Computed values

* Mn at the Σ11 (113)[11̄0] symmetric tilt grain boundary of fcc Cu, lowest-energy site, one solute atom per 0.85 nm²: DFT (r2SCAN) distance between the manganese solute and its closest copper neighbor 2.56 Å, Bader charge on the Mn solute atom 0.72 e, Hirshfeld magnetic moment of the Mn solute 3.97 μB, atomic volume of the Mn solute (Voronoi) 12.6 Å³